[DFT-r2SCAN] TaAl (P21/m): E_f = -0.3 eV/atom; vs measured: TaAl (phase not stated): formation enthalpy = -19.2 kcal/mol (298 K)